{"formula": "SnO₂", "sg": "P3₂21", "case": "(0001) slab, 10.6 Å film", "xc": "DFT-PBE", "electron affinity (EA) [eV]": 5.72, "experimental value": "SnO2 (P42/mnm): electron affinity = 4.3 eV"}
{"formula": "RbCd₄As₃", "sg": "R3̄m", "case": "(112̄0) slab, 8.9 Å film", "xc": "DFT-PBEsol", "electron affinity (EA) [eV]": 3.97}
{"formula": "stishovite (SiO2)", "sg": "P42/mnm", "case": "(100) surface, 6.4 Å film", "xc": "HSE06@PBE", "electron affinity (EA) [eV]": 3.63, "experimental value": "SiO2 (amorphous): electron affinity = 0.9 eV (300 K, approximate)"}
{"formula": "β-MgCl2", "sg": "P-3m1", "case": "sheet, 2 layers", "xc": "r2SCAN+rVV10", "electron affinity (EA) [eV]": 1.82}
{"formula": "ordered Ge₀.₅Si₀.₅O₂", "sg": "P4̄2₁m", "case": "(100) slab, 4.4 Å film", "xc": "DFT-PBE", "electron affinity (EA) [eV]": 4.13}
{"formula": "Al₃N₂As", "case": "slab model of the (100) surface, about 10 Å thick (on the ordered crystal's own axes), with Sb for the outermost As", "xc": "DFT-PBE", "electron affinity (EA) [eV]": 3.79}
{"formula": "InGa₂Sb₃", "sg": "I4̄m2", "case": "(100) slab, 6.6 Å film", "xc": "DFT-r2SCAN", "electron affinity (EA) [eV]": 4.49}
{"formula": "ordered Ba₀.₅Sr₀.₅O", "sg": "R3̄m", "case": "(112̄0) slab, 7.6 Å film", "xc": "DFT-PBE", "electron affinity (EA) [eV]": 1.22}
{"formula": "ordered Hf₀.₅Zr₀.₅O₂", "sg": "Pc", "case": "(010) slab, 10.1 Å film", "xc": "DFT (LDA)", "electron affinity (EA) [eV]": 3.79}
{"formula": "GeP", "case": "V_Ge[0] (site 2 of 3) in a sheet, 36-atom cell", "xc": "HSEsol", "remark": "doubtful: the step to a band edge, which was taken from another method's bands, may not hold here", "electron affinity (EA) [eV]": 5.42}
{"formula": "ordered GeS₀.₅Se₀.₅", "sg": "Pm", "case": "two-dimensional crystal, 2 layers", "xc": "rev-vdW-DF2", "remark": "doubtful", "electron affinity (EA) [eV]": 3.76}
{"formula": "zircon (ZrSiO₄)", "case": "(110) slab, 9.4 Å film", "xc": "DFT-r2SCAN", "electron affinity (EA) [eV]": 3.42}